Computed values

4H-silicon carbide, complex of the carbon vacancy and a gallium substitutional on silicon, 4H polytype, charge +1, on the C site with 4 Si at 1.89 Å and the Si site with 4 C at 1.89 to 1.90 Å, atom: Si with 3 C at 1.86 Å, 2.0 Å from the defect; PBEsol ΔSCF on r2SCAN geometries (remark: such values missed their lab check; the frozen core may make Si's shifts 10 to 20% too large); Si 2p core-level shift relative to the same site in the perfect crystal: 0.55 eV; Si 2p core-level binding energy shift relative to the average over Si sites in the perfect crystal: 0.57 eV